First-principles data

formula & case & functional & remark & ¹⁷O NMR quadrupolar coupling parameter C_Q [MHz] \\
\hline
amorphous InGaZnO4 & O atom (bonded to 1 In, 1 Ga and 1 Zn at 1.85 to 2.12 Å), defect-free, quenched sample 3 & r²SCAN with semicore states & such values missed their lab check; a learned potential made the glass & 5.02 \\